First-principles data

tetragonal VSbO4 (vanadium antimonate) (I41md, #109)
functional: DFT (r2SCAN)
shear modulus: 111 GPa
Young's modulus: 284 GPa
Poisson ratio: 0.28
density: 5.96 g/cm³
hydrostatic bulk modulus: 217 GPa
universal anisotropy index: 1.4
lab value: VSbO4 (P42/mnm): density 5980 kg/m³

C12H19NOZn (P-1)
functional: r²SCAN+rVV10
shear modulus: 4.2 GPa
Young's modulus: 11.3 GPa
Poisson ratio: 0.35
density: 1.49 g/cm³
hydrostatic bulk modulus: 11.9 GPa
universal anisotropy index: 4.0

monoclinic Ca6Co3FeO12 (C2, #5)
functional: r²SCAN+U
shear modulus: 77.6 GPa
Young's modulus: 197 GPa
Poisson ratio: 0.27
density: 4.48 g/cm³
hydrostatic bulk modulus: 144 GPa
universal anisotropy index: 0.32

triclinic La2AgPdO6 (P-1, #2)
functional: DFT (r2SCAN)
shear modulus: 44.2 GPa
Young's modulus: 121 GPa
Poisson ratio: 0.36
density: 7.24 g/cm³
hydrostatic bulk modulus: 147 GPa
universal anisotropy index: 0.39

Y2Rh2In (Immm)
functional: DFT (r2SCAN)
shear modulus: 33.8 GPa
Young's modulus: 91.9 GPa
Poisson ratio: 0.36
density: 7.79 g/cm³
hydrostatic bulk modulus: 107 GPa
universal anisotropy index: 0.56

monoclinic Ca4Fe3CrO10 (P21/c, #14)
functional: r²SCAN+U
shear modulus: 62.6 GPa
Young's modulus: 164 GPa
Poisson ratio: 0.31
density: 4.05 g/cm³
hydrostatic bulk modulus: 140 GPa
universal anisotropy index: 0.04

tetragonal ordered SrPt2Ga0.5Al1.5 (P-4m2, #115)
functional: DFT (r2SCAN)
shear modulus: 20.3 GPa
Young's modulus: 57.2 GPa
Poisson ratio: 0.41
density: 9.31 g/cm³
hydrostatic bulk modulus: 105 GPa
universal anisotropy index: 5.0

tetragonal RhAu2Zn3 (P4/mmm, #123)
functional: DFT (r2SCAN)
shear modulus: 40.5 GPa
Young's modulus: 111 GPa
Poisson ratio: 0.38
density: 12.9 g/cm³
hydrostatic bulk modulus: 149 GPa
universal anisotropy index: 1.4

BaZnInGa2 (Imm2)
functional: DFT (r2SCAN)
shear modulus: 30.1 GPa
Young's modulus: 75.2 GPa
Poisson ratio: 0.25
density: 6.37 g/cm³
hydrostatic bulk modulus: 49.5 GPa
universal anisotropy index: 0.47

monoclinic Sr2Bi2O2S3 (C2/m, #12)
functional: DFT (r2SCAN)
shear modulus: 24.6 GPa
Young's modulus: 63.2 GPa
Poisson ratio: 0.28
density: 5.82 g/cm³
hydrostatic bulk modulus: 47.1 GPa
universal anisotropy index: 0.59

orthorhombic ZrVB2 (Amm2, #38)
functional: DFT (r2SCAN)
shear modulus: 158 GPa
Young's modulus: 376 GPa
Poisson ratio: 0.19
density: 5.97 g/cm³
hydrostatic bulk modulus: 199 GPa
universal anisotropy index: 0.31

SrPd2Pt3 (P6/mmm)
functional: DFT (r2SCAN)
shear modulus: 70.5 GPa
Young's modulus: 184 GPa
Poisson ratio: 0.31
density: 13.2 g/cm³
hydrostatic bulk modulus: 157 GPa
universal anisotropy index: 0.07

orthorhombic In4S3 (Pnnm, #58)
functional: r²SCAN+rVV10
shear modulus: 19.9 GPa
Young's modulus: 50.5 GPa
Poisson ratio: 0.27
density: 5.20 g/cm³
hydrostatic bulk modulus: 35.0 GPa
universal anisotropy index: 0.53

Sr5BiAs2 (I4/mcm)
functional: r²SCAN+rVV10
shear modulus: 26.0 GPa
Young's modulus: 62.2 GPa
Poisson ratio: 0.20
density: 4.90 g/cm³
hydrostatic bulk modulus: 34.2 GPa
universal anisotropy index: 0.10

hexagonal CaCuBi (P63/mmc, #194)
functional: r²SCAN+rVV10
shear modulus: 34.1 GPa
Young's modulus: 84.2 GPa
Poisson ratio: 0.23
density: 7.10 g/cm³
hydrostatic bulk modulus: 47.8 GPa
universal anisotropy index: 0.56

d-type potassium copper trifluoride
functional: DFT (r2SCAN)
shear modulus: 32.1 GPa
Young's modulus: 82.3 GPa
Poisson ratio: 0.28
density: 4.00 g/cm³
hydrostatic bulk modulus: 60.6 GPa
universal anisotropy index: 0.24

triclinic AgMg(SO4)2 (P-1, #2)
functional: DFT (r2SCAN)
shear modulus: 22.1 GPa
Young's modulus: 54.8 GPa
Poisson ratio: 0.24
density: 3.68 g/cm³
hydrostatic bulk modulus: 29.1 GPa
universal anisotropy index: 2.5

monoclinic barium carbonate (P21/m, #11)
functional: DFT (r2SCAN)
shear modulus: 21.0 GPa
Young's modulus: 55.4 GPa
Poisson ratio: 0.32
density: 4.18 g/cm³
hydrostatic bulk modulus: 40.8 GPa
universal anisotropy index: 2.7
lab value: BaCO3 (witherite, Pnma): density 4.29 g/cm³, bulk modulus 50 GPa (isothermal, pressure derivative assumed 4, DAC compression)

BaLaNi2Ge4 (Amm2)
functional: DFT (r2SCAN)
shear modulus: 46.9 GPa
Young's modulus: 118 GPa
Poisson ratio: 0.26
density: 6.94 g/cm³
hydrostatic bulk modulus: 81.6 GPa
universal anisotropy index: 0.30

rhombohedral C12H12CrO6 (R3, #146)
functional: r²SCAN+rVV10
shear modulus: 6.8 GPa
Young's modulus: 17.4 GPa
Poisson ratio: 0.29
density: 1.72 g/cm³
hydrostatic bulk modulus: 13.6 GPa
universal anisotropy index: 0.72

monoclinic C22H28F2O9 (C2, #5)
functional: r²SCAN+rVV10
shear modulus: 5.6 GPa
Young's modulus: 15.0 GPa
Poisson ratio: 0.33
density: 1.45 g/cm³
hydrostatic bulk modulus: 13.1 GPa
universal anisotropy index: 1.1

orthorhombic MgAu6In (Amm2, #38)
functional: DFT (r2SCAN)
shear modulus: 21.5 GPa
Young's modulus: 61.2 GPa
Poisson ratio: 0.42
density: 15.4 g/cm³
hydrostatic bulk modulus: 129 GPa
universal anisotropy index: 0.21

orthorhombic ZrRhAl (Pnma, #62)
functional: DFT (r2SCAN)
shear modulus: 42.6 GPa
Young's modulus: 117 GPa
Poisson ratio: 0.37
density: 7.13 g/cm³
hydrostatic bulk modulus: 153 GPa
universal anisotropy index: 1.6

orthorhombic Tl5Nb2S4Cl9 (Immm, #71)
functional: r²SCAN+rVV10
shear modulus: 10.5 GPa
Young's modulus: 27.7 GPa
Poisson ratio: 0.32
density: 5.37 g/cm³
hydrostatic bulk modulus: 25.6 GPa
universal anisotropy index: 1.5

orthorhombic La3ZnO (Cmcm, #63)
functional: r²SCAN+rVV10
shear modulus: 26.4 GPa
Young's modulus: 68.8 GPa
Poisson ratio: 0.30
density: 6.69 g/cm³
hydrostatic bulk modulus: 57.4 GPa
universal anisotropy index: 0.11

monoclinic C14H18N2O5Zn (C2/c, #15)
functional: r²SCAN+rVV10
shear modulus: 12.6 GPa
Young's modulus: 33.5 GPa
Poisson ratio: 0.34
density: 1.89 g/cm³
hydrostatic bulk modulus: 31.4 GPa
universal anisotropy index: 2.9

tetragonal Sr4SbAsO (I4mm, #107)
functional: r²SCAN+rVV10
shear modulus: 31.5 GPa
Young's modulus: 77.1 GPa
Poisson ratio: 0.23
density: 4.62 g/cm³
hydrostatic bulk modulus: 46.5 GPa
universal anisotropy index: 0.08

cubic SrLa6Te8 (Fm-3m, #225)
functional: r²SCAN+rVV10
shear modulus: 26.2 GPa
Young's modulus: 67.1 GPa
Poisson ratio: 0.28
density: 6.00 g/cm³
hydrostatic bulk modulus: 50.4 GPa
universal anisotropy index: 2.7

cubic rubidium hexaiodostannate
functional: r²SCAN+rVV10
shear modulus: 7.0 GPa
Young's modulus: 18.1 GPa
Poisson ratio: 0.29
density: 4.58 g/cm³
hydrostatic bulk modulus: 14.6 GPa
universal anisotropy index: 1.0

InB3O6 (C2)
functional: DFT (r2SCAN)
shear modulus: 21.8 GPa
Young's modulus: 60.6 GPa
Poisson ratio: 0.39
density: 3.37 g/cm³
hydrostatic bulk modulus: 77.0 GPa
universal anisotropy index: 11

monoclinic Sr2Ca3Ga4 (P21/c, #14)
functional: DFT (r2SCAN)
shear modulus: 16.4 GPa
Young's modulus: 41.5 GPa
Poisson ratio: 0.27
density: 3.51 g/cm³
hydrostatic bulk modulus: 28.2 GPa
universal anisotropy index: 1.9

hexagonal Zr3CoAl3Sn2 (P-62m, #189)
functional: DFT (r2SCAN)
shear modulus: 63.6 GPa
Young's modulus: 160 GPa
Poisson ratio: 0.26
density: 6.34 g/cm³
hydrostatic bulk modulus: 111 GPa
universal anisotropy index: 0.45